Calculated properties

| Crystal | Symmetry | System | Functional | Result |
|---|---|---|---|---|
| TaCr2 | Fd-3m | - | r²SCAN+rVV10 | rigidity modulus 86 GPa; Young's modulus of elasticity 234 GPa |
| tetragonal Tl$_{4}$SnTe$_{3}$ | I4/mcm, No. 140 | temperature: 600, bands: hse06, doping: 21 | Boltzmann transport at a constant relaxation time (r²SCAN's bands fitted to HSE06's, with spin-orbit coupling) | p-type power factor maximised over carrier concentration at 600 K for a 10 fs scattering time 35.1 μW/(cm K²); (S²σ)_max for hole doping along the highest-PF axis (CRTA, τ = 10 fs, T = 600 K) 73.3 μW/(cm K²); p-type PF_best/PF_worst at 600 K and the optimal doping for the best axis 4.2 |